Crystal  Space group  System  Method  Remark  Result  experimental value
Cs2Se  Fdd2  (010) surface, 9.6 Å film  HSE06  -  calculated minimum vertical band gap 2.535 eV  -
Zr3NbSi4C8  Pm  -  PBEsol  -  average DOS within approximately ±0.4 eV of the Fermi level 0.221 states/eV per atom  -
Au6Ag5Cu  Immm  -  r²SCAN+rVV10  -  average DOS within approximately ±0.4 eV of the Fermi level 0.255 states/eV per atom  -
Ti4Co7Ge6  Im-3m  Si(Ge), 1 of 12 replaced  PET-OMAD-S (machine-learned potential)  -  ΔE_sub -0.67 eV  -
(11-20) MoNiCu surface  P-6m2  10.2 Å thick layer  LDA  doubtful: it includes the strain energy of another functional's geometry  surface energy 3.02 J m⁻²  -
VMoO5  P4/n  W substituting for Mo, 1 in 4  LDA+U  doubtful  M_tot per cell 4.002 Bohr magnetons  -
ZrCo3Si2  C2/m  neutral Zr(Co) (site 1 of 5), 36 atoms/cell  r2SCAN  -  average outward displacement of the defect's nearest neighbors 0.114 Å; maximum change in position of a host atom 0.278 Å  -
Na3NbSe4  I-43m  (001) surface, 11.0 Å film  AM05  -  electron affinity (EA) 4.23 eV  -
V2Ir3Al  P4/mmm  In(Al), 1 of 4 replaced  HSE06  -  average DOS within approximately ±0.4 eV of the Fermi level 0.595 states/eV per atom  -
PdAgZn2  P4/mmm  (110) surface, 4.0 Å film  PBEsol  doubtful  average DOS within approximately ±0.2 eV of the Fermi level 0.373 states/eV per atom  -
RbCsAu4As2  F222  -  r2SCAN  -  unit-cell parameter a 8.467 Å; b 8.478 Å; c 15.39 Å; volumetric mass density 6.951 g/cm³; average distance from each atom to its closest neighbor 2.792 Å; As–neighbour distance averaged over the 4 closest atoms 2.438 Å  -
(110) TaNbWMo surface  P4mm  4.5 Å thick layer  TM  -  average DOS within approximately ±0.2 eV of the Fermi level 1.418 states/eV per atom  -
Be2Zn2STe3  Pmm2  -  HSE06  -  volume per atom 23.2 A^3/atom  -
(10-10) Pd2Bi surface  P-62m  20.0 Å thick layer  HSE06  -  calculated energy band gap 0.00 eV  bulk Pd2Bi (B8_1, P63/mmc): band gap = 0 eV (a metal, no gap)
Sc2VNi9  P4/mmm  -  r2SCAN  -  average DOS within approximately ±0.4 eV of the Fermi level 0.679 states/eV per atom  -
yttrium tribromide (YBr3)  -  freestanding sheet  PBEsol  -  electron affinity (EA) 3.40 eV  -
(100) LaPdCuSn2 surface  P4/nmm  6.7 Å thick layer  PBEsol  -  average DOS within approximately ±0.2 eV of the Fermi level 0.803 states/eV per atom  -
Zr5Ge3  P63/mcm  Hf substituting for Zr (15-fold site), 1 in 20  r²SCAN+D3(BJ)-ATM+SOC  doubtful: it includes the strain energy of another functional's geometry  ΔE_sub 0.26 eV  -
(110) MgZnTe2 surface  I-42d  11.1 Å thick layer  r²SCAN+rVV10  -  IP 5.74 eV  -
Sc4PdNi2Cu  R-3m  neutral V(Pd), 32 atoms/cell  PBEsol  -  average DOS within approximately ±0.4 eV of the Fermi level 0.756 states/eV per atom  -
Mg6Sn5Bi  C2/m  Ge(Sn) (site 3 of 3), 1 of 10 replaced  optB86b-vdW  doubtful: it includes the strain energy of another functional's geometry  ΔE_sub 0.17 eV  -
wolframite-type indium orthotantalate  -  -  evGW0@PBEsol  -  calculated maximum bandgap in the neighbourhood of the Fermi energy 5.547 eV; calculated energy gap between occupied and unoccupied states 5.547 eV  -
CdZnS2  I-4m2  Te substituting for S (next to 2 Cd and 2 Zn), 1 in 16  MS-B86bl  doubtful: it includes the strain energy of another functional's geometry  ΔE_sub 0.74 eV  -
NiCu5Al4  Cm  neutral V(Al) (next to 2 Al, 8 Cu and 1 Ni), 30-atom supercell, elemental reference states  r2SCAN  -  E_form 2.13 eV  -